Simulation summary

compound & case & theory & remark & result \\
\hline
amorphous In-Ga-Zn oxide (In:Ga:Zn = 10:1:1) & interstitial H (charge 0; as H on metal; nearest metals Zn at 1.8 Å, In at 2.4 Å, Ga at 2.7 Å, In at 3.0 Å and Ga at 3.1 Å) & hybrid DFT (HSE06) & not checked against measurements; a learned potential made the glass & energy relative to the mean of the two neighbouring charge states (positive if this form is never stable, counting only the hydride at -1) 2.44 eV \\
non-crystalline Ga2O3 & O vacancy holding one H (charge 0; as H on metal; the missing O was bonded to 3 Ga; nearest metals Ga at 1.6 Å, Ga at 1.8 Å, Ga at 2.3 Å, Ga at 3.3 Å and Ga at 3.7 Å) & hybrid DFT (HSE06) & not checked against measurements; a learned potential made the glass & energy relative to the mean of the two neighbouring charge states (positive if this form is never stable) 0.66 eV \\
non-crystalline In-Ga oxide of metal composition In:Ga = 1:5 & O vacancy holding one H (charge 0; as H on metal; the missing O was bonded to 3 Ga; nearest metals Ga at 2.1 Å, Ga at 2.3 Å, Ga at 2.5 Å, Ga at 3.2 Å and In at 3.4 Å) & hybrid DFT (HSE06) & not checked against measurements; a learned potential made the glass & energy relative to the mean of the two neighbouring charge states (positive if this form is never stable) 1.41 eV \\
amorphous In-Ga-Zn-O (In:Ga:Zn = 1:2:1) & interstitial H (charge 0; as H on metal; nearest metals Zn at 1.7 Å, Zn at 2.6 Å, Ga at 2.9 Å, Ga at 3.2 Å and Zn at 3.3 Å) & hybrid DFT (HSE06) & not checked against measurements; a learned potential made the glass; the structure isn't a minimum in HSE06 & energy relative to the mean of the two neighbouring charge states (positive if this form is never stable, counting only the hydride at -1) 2.15 eV \\
amorphous In-Ga-Zn-O (In:Ga:Zn = 1:3:6) & interstitial H (charge 0; as H on metal; nearest metals Zn at 1.7 Å, Zn at 1.7 Å, Zn at 2.6 Å, Zn at 3.3 Å and Ga at 3.4 Å) & hybrid DFT (HSE06) & not checked against measurements; a learned potential made the glass; the structure isn't a minimum in HSE06 & energy relative to the mean of the two neighbouring charge states (positive if this form is never stable, counting only the hydride at -1) 2.45 eV \\